Within WC, Rb2NbCl6 [Fm-3m] is found to have a calculated bandgap of 0.00 eV.
Within DFT-HSE06, GaO4V [#216] (on the lattice of AlVO4) is found to have a calculated bandgap of 5.57 eV.